{"compound": "Hf2V2CN3", "space_group": "C2/m", "system": "biaxial ε_∥ = +2%, (100) plane", "method": "r²SCAN", "longest distance from V to its first shell of neighbours [Å]": 2.340, "strain normal to the (100) plane [%]": -1.255}
{"compound": "Ta2W3VC6", "space_group": "Cm", "system": "biaxial ε_∥ = -2%, (010) plane", "method": "r²SCAN", "longest distance from V to its first shell of neighbours [Å]": 2.198, "strain normal to the (010) plane [%]": 0.760}
{"compound": "ZnV2O6", "space_group": "C2/m", "system": "biaxial ε_∥ = +2.4%, (100) plane", "method": "GGA-PBE", "remark": "doubtful: this method may have relaxed the cell to another structure than the given one", "longest distance from V to its first shell of neighbours [Å]": 2.050, "strain normal to the (100) plane [%]": -1.748}
{"compound": "Pb2SbVO6", "space_group": "Amm2", "system": "biaxial ε_∥ = +1.5%, (100) plane", "method": "GGA-PBE", "longest distance from V to its first shell of neighbours [Å]": 1.768, "strain normal to the (100) plane [%]": -0.576}
{"compound": "NbVWS8", "space_group": "Cm", "system": "3 GPa", "method": "r2SCAN+D3(BJ)", "longest distance from V to its first shell of neighbours [Å]": 2.381, "change in volume [%]": -9.436}
{"compound": "VSnS4", "space_group": "P2/m", "system": "+1.5% biaxial strain in the (100) plane", "method": "PBE+D3(BJ)", "remark": "not the ground state", "longest distance from V to its first shell of neighbours [Å]": 2.404, "strain normal to the (100) plane [%]": -1.422}
{"compound": "WTiV2Si4", "space_group": "Pmm2", "method": "GGA-PBEsol", "longest distance from V to its first shell of neighbours [Å]": 3.022}
{"compound": "VTaO4", "space_group": "Cmmm", "system": "biaxial ε_∥ = -1%, (100) plane", "method": "GGA-PBE", "longest distance from V to its first shell of neighbours [Å]": 2.017, "strain normal to the (100) plane [%]": 0.347}
{"compound": "TiVGe4", "space_group": "F222", "system": "uniaxial [010] strain of +2%", "method": "r²SCAN", "longest distance from V to its first shell of neighbours [Å]": 2.900, "mean transverse strain [%]": -0.217}
{"compound": "Ta3VO10", "space_group": "Pm", "system": "biaxial ε_∥ = +1.6%, (001) plane", "method": "r²SCAN", "longest distance from V to its first shell of neighbours [Å]": 1.749, "strain normal to the (001) plane [%]": -1.364}
{"compound": "CuV2O6", "space_group": "P-1", "system": "-0.75% biaxial strain in the (010) plane", "method": "GGA-PBEsol", "longest distance from V to its first shell of neighbours [Å]": 1.987}
{"compound": "VCuI2F", "space_group": "C2/m", "system": "6 GPa", "method": "GGA-PBEsol", "longest distance from V to its first shell of neighbours [Å]": 1.933, "change in volume [%]": -10.55}
{"compound": "Pt2Mo-type VNi2", "method": "GGA-PBEsol", "longest distance from V to its first shell of neighbours [Å]": 2.498}
{"compound": "V2TaNbO8", "space_group": "Immm", "system": "uniaxial [001] strain of -0.8%", "method": "GGA-PBE", "longest distance from V to its first shell of neighbours [Å]": 2.018, "mean transverse strain [%]": 0.131}
{"compound": "TaNb2VO10", "space_group": "Pm", "system": "biaxial ε_∥ = -2.25%, (001) plane", "method": "GGA-PBEsol", "longest distance from V to its first shell of neighbours [Å]": 2.069, "strain normal to the (001) plane [%]": 1.981}
{"compound": "Magnéli phase V5O9", "system": "biaxial ε_∥ = +0.8%, (001) plane", "method": "GGA-PBEsol", "longest distance from V to its first shell of neighbours [Å]": 2.117, "strain normal to the (001) plane [%]": -0.633}
{"compound": "CrVO4-type PVO4", "method": "GGA-PBE", "remark": "not the ground state", "longest distance from V to its first shell of neighbours [Å]": 2.111}
{"compound": "CoVO4", "space_group": "Cmmm", "system": "-0.5% biaxial strain in the (010) plane", "method": "GGA-PBEsol", "longest distance from V to its first shell of neighbours [Å]": 1.877, "strain normal to the (010) plane [%]": 0.213}
{"compound": "VWN2", "space_group": "Pmm2", "system": "biaxial ε_∥ = +0.8%, (001) plane", "method": "GGA-PBEsol", "longest distance from V to its first shell of neighbours [Å]": 2.117, "strain normal to the (001) plane [%]": -0.432}
{"compound": "TaV2W3", "space_group": "Cmmm", "system": "uniaxial [100] strain of -1.5%", "method": "LDA", "longest distance from V to its first shell of neighbours [Å]": 3.055, "mean transverse strain [%]": 0.524}
{"compound": "Ag4AlVO6", "space_group": "F222", "system": "uniaxial [010] strain of +3%", "method": "GGA-PBE", "longest distance from V to its first shell of neighbours [Å]": 2.025, "mean transverse strain [%]": -0.742}
{"compound": "Ti3VO8", "space_group": "C222", "system": "uniaxial [100] strain of -2%", "method": "GGA-PBEsol", "longest distance from V to its first shell of neighbours [Å]": 1.952, "mean transverse strain [%]": 0.891}
{"compound": "V3Mn3Sn2", "space_group": "Pm", "system": "uniaxial [010] strain of -1%", "method": "GGA-PBEsol", "longest distance from V to its first shell of neighbours [Å]": 3.134, "mean transverse strain [%]": 0.302}
{"compound": "Rb2VPAs", "space_group": "Immm", "system": "4.5 GPa", "method": "GGA-PBEsol", "longest distance from V to its first shell of neighbours [Å]": 2.388, "change in volume [%]": -11.73}